Simulation summary

Crystal & System & Method & Remark & Result \\
\hline
CH3NCH2* dissociation to CH2NCH2* + H* on the HfN(100) surface exposing both Hf and N & - & harmonic transition-state theory on RPBE//rev-vdW-DF2 & the program warned about an electronic state & log10 of the forward rate constant in s⁻¹ (200 °C) 5.4; log10 of the forward rate constant in s⁻¹ (300 °C) 6.6; log10 of the forward rate constant in s⁻¹ (400 °C) 7.5; log10 of the backward rate constant in s⁻¹ (300 °C, per site at unit coverages) 9.6; log10 of the reaction probability per collision from the gas (300 °C) 0.0 \\
thermal ALD of NiSi on Ni/Si-terminated NiSi(111) from NiCl2, then Si2H6 & doses: 10 Pa for 2 s then 100 Pa for 10 s, with 5 s purges & a mean-field microkinetic model on r²SCAN+rVV10//rev-vdW-DF2 (worse than guessing on published processes) & this model missed its lab check; growth from the precursor alone may be false; some by-products' volatility is assumed; self-limited growth; the amount may depend on the film's assumed reach & net Ni growth per cycle (200 °C) 7.8 atoms/nm²; net Si growth per cycle (200 °C) 7.6 atoms/nm² \\
gas-phase reaction [LuBr3]2 → 2 LuBr3 & - & a collision-limit estimate on PBE0-D3(BJ) & not checked against measurements & log10 of an upper bound on the high-pressure rate constant in s⁻¹ (200 °C) -4.3; log10 of an upper bound on the high-pressure rate constant in s⁻¹ (300 °C) -0.2; log10 of an upper bound on the high-pressure rate constant in s⁻¹ (400 °C) 2.6 \\
CH2NH2 adsorbed on W(110) & - & RPBE//rev-vdW-DF2 & the same calculation in rev-vdW-DF2 missed its lab check & formation energy (against CH4(g), NH3(g) and H2(g)) 0.68 eV \\
interstitial hydrogen near the Al2O3/Si(001) heterointerface & 0.2 Å into the Si from interface 2, the lower (001) face of Si against Al2O3, bonded to 1 O at charge +1, bonded to 1 Si at charge -1 & TASK & one site in one model; a metastable level in HSE06; not converged with the cell's size; its depth differs with its charge; the same calculation in HSE06 missed its lab check & transition level above valence band of Si (+1/0) 0.38 eV \\
single-layer MoS2 with an amorphous HfO2 overlayer & Hf atom (bonded to 5 O at 1.96 to 2.11 Å; 3.3 Å from the defect's centre; 2.1 Å into the amorphous HfO2 from the interface) at an O dangling bond (backed by one Hf) (charge +1; 2.4 Å into the amorphous HfO2 from the interface) in a stack & HSE06 ΔSCF on HSE06+D3(BJ) geometries & atoms' shifts narrowly missed their lab check; one small model of the interface; atoms move off their sites; the frozen core made Hf's shifts 21% too large in test molecules & core-level Hf 4f binding-energy shift (relative to the same atom without the defect) 0.04 eV \\
isolated neutral Cl–Cu atom pair & lowest-energy state found, ratio of the interatomic potential to the unscreened nuclear repulsion & scalar-relativistic r²SCAN & not checked against measurements & screening function (1.8 Å apart) -0.000839 \\
4H-silicon carbide & fluorine–fluorine complex (F_{i}–F_{i}), 4H polytype, charge -1, spin 1/2, about Cs symmetry, nucleus: C with 4 Si at 1.85 to 1.89 Å, 2.7 Å from the atom with the most spin & HSE06 & this charge is never the stable one & principal ¹³C hyperfine value (smallest in size) 7.52 MHz; principal ¹³C hyperfine value (middle in size) 7.74 MHz; principal ¹³C hyperfine value (largest in size) 13.0 MHz; core-polarization part of the isotropic ¹³C hyperfine coupling -1.08 MHz \\
the reaction AlCl2F* → AlCl2* + F* on Al-terminated γ-TiAl(110) & - & harmonic transition-state theory on r²SCAN+rVV10//rev-vdW-DF2 & the same calculation in rev-vdW-DF2 missed its lab check on barriers; the slab's lower magnetic state isn't used & log10 of the forward rate constant in s⁻¹ (200 °C) 5.7; log10 of the forward rate constant in s⁻¹ (300 °C) 7.0; log10 of the forward rate constant in s⁻¹ (400 °C) 8.0; log10 of the backward rate constant in s⁻¹ (300 °C, per site at unit coverages) 10.6; log10 of the reaction probability per collision from the gas (300 °C) 0.0 \\
AlH(CH3)2Cl* + Rh(CO)2* → Al(CH3)2Cl* + RhH(CO)2* on RhAl(110) (Al/Rh termination) & - & harmonic transition-state theory on RPBE//rev-vdW-DF2 & a bond is so stretched that an adsorbate may be little more than its pieces; the saddle has no imaginary mode on a rigid slab; the barrier may be far too high, as the path may not begin at the reactant's lowest pose & log10 of the forward rate constant in s⁻¹ (200 °C, per site at unit coverages) 3.1; log10 of the forward rate constant in s⁻¹ (300 °C, per site at unit coverages) 4.8; log10 of the forward rate constant in s⁻¹ (400 °C, per site at unit coverages) 5.9 \\
regular C-C bond near the interface of SiO2 with the (0001) and (000-1) faces of 4H-SiC (model 4) & in the 4H-SiC, 1.1 Å away from interface 1 with SiO2, Si face (0001) & HISS & one site in one model; shallow levels aren't counted; the defect moves or rebonds away from this site & stable charge with the Fermi level at the VBM of 4H-SiC 2 e; stable charge with the Fermi level at the CBM of 4H-SiC 0.00 e \\
formation of MoOCl2* and H2O* from MoO(OH)Cl2* and H* on the (001) facet of β-Mo2N terminated by both molybdenum and nitrogen & - & RPBE//rev-vdW-DF2 & this method puts whole depositions too far uphill & reaction energy (each species adsorbed separately) 1.31 eV \\
clean In2O3(111), bixbyite (D5_3) structure & reaction In* + TaCl5(g) → [1 Ta in In's place, with 2 Cl adsorbed]* + InCl3(g) at a top In atom (originally bonded to 5 O), 1.78 nm² slab cell & RPBE//r²SCAN+rVV10 & not checked against measurements & reaction energy of the conversion -3.33 eV \\
gas-phase DEA reaction ZrHCl2 + e⁻ → ZrCl2⁻ + H & - & r²SCAN-D4//ωB97X-D3(BJ) & not checked against measurements & thermochemical threshold energy at 0 K 1.67 eV \\
SiO2 over Si3N4 & mean line of the regular Si atoms inside the amorphous SiO2 in a stack & HSE06 ΔSCF & one small model of the interface; the frozen core made Si's shifts 12% too large in test molecules; includes this model's interface dipole & core-level Si 2p binding-energy shift (relative to the mean line inside the amorphous Si3N4) 1.57 eV \\
the gas-phase reaction ZnH2 → Zn + H2 & - & ωB97M-V//PBE0-D3(BJ) & not checked against measurements & reaction enthalpy at 298 K -6.3 kJ/mol; Gibbs energy of reaction at 298 K and 1 bar -33 kJ/mol; Gibbs energy of reaction at 500 K and 1 bar -52 kJ/mol; Gibbs energy of reaction at 700 K and 1 bar -72 kJ/mol \\
isolated neutral Pd–Bi atom pair & lowest-lying state found, measured from the free-atom dissociation limit & scalar-relativistic r²SCAN & not checked against measurements; lacks spin-orbit coupling, which matters here & interaction energy (2 Å apart) 1.252 eV; interaction energy (2.2 Å apart) -1.047 eV; interaction energy (2.4 Å apart) -1.753 eV \\
amorphous InGaZnO4 cooled from the melt at 270 K/ps & In atom (bonded to 6 O; 3.80 Å from the defect) at interstitial H (charge +1; as a hydroxyl; nearest metals Ga at 2.3 Å, Ga at 2.5 Å, In at 3.2 Å, Ga at 3.4 Å and In at 3.5 Å) & r²SCAN & not checked against measurements; a learned potential made the glass; includes a lasting rearrangement of the glass; without the cell's charged background, about 0.2 eV higher per unit of positive charge; with the core hole its sign may differ & initial-state In 1s binding-energy shift (relative to its element's mean in the defect-free film) 0.02 eV; initial-state In 1s binding-energy shift (relative to the same atom without the defect) 0.15 eV \\
amorphous indium gallium oxide with an atomic In:Ga ratio of 1:2 & O atom (bonded to 3 Ga; 3.58 Å from the defect) at an O vacancy holding one H (charge -1; as H on metal; the missing O was bonded to 4 Ga; nearest metals Ga at 1.7 Å, Ga at 2.0 Å, Ga at 2.2 Å, Ga at 2.2 Å and Ga at 3.3 Å) & LAK on r²SCAN geometries & such values missed their lab check; a learned potential made the glass; it may ionize in a larger cell; metals trap two of the electrons, and in HSE06 such forms are almost never as stable as charge +1 & quadrupole coupling C_Q of ¹⁷O 5.73 MHz \\
single rhodium adatom on a bare InP(110) surface & surface reactions not excluded & HSE06+D3(BJ)//r²SCAN+rVV10 & the same calculation in r2SCAN+rVV10 missed its lab check; it reacts with the surface, and a lower structure may well be missing & binding energy against the free atom (positive if bound) 3.83 eV \\
unsupported 6-cation-layer Hf0.5Zr0.5O2 (001) slab cleaved from the tetragonal P42/nmc phase & indices in the a, b, c = 3.6, 3.6, 5.2 Å setting, Hf/Zr alternating plane by plane, after adsorption of 2 HF per side per 26 Å² cell & HSE06 on r²SCAN+rVV10 geometries & not checked against measurements & energy of the crystal that it was cut from relative to the bulk monoclinic (P21/c) phase 124.3 meV per cation \\
the gas-phase dissociative ionization e⁻ + In(NMe2)2 → In(NMe2) + NMe2⁺ + 2 e⁻ & - & PBE0-D3(BJ)//ωB97X-D3(BJ) & not checked against measurements; a ground state's spin is unsure; the ion is taken intact, though it has a lower isomer & thermochemical threshold energy at 0 K 9.28 eV \\
In(EtCp) adsorbed on bare Cu(111) & 1.14 intact molecules per nm² & r²SCAN+rVV10 & - & deformation energy of the surface 0.01 eV; deformation energy of the adsorbate 0.13 eV; interaction energy of the deformed adsorbate and surface -1.94 eV; nonlocal dispersion term of the adsorption energy -0.61 eV \\
Ag_3/β-Si3N4(0001) (bare surface) & unreacted with the surface & PBEsol & the same calculation in r2SCAN+rVV10 missed its lab check; the surface is metastable, as it has a lower form; the flat form isn't level & energy of the heaped or upright form less the flat-lying form 1.24 eV \\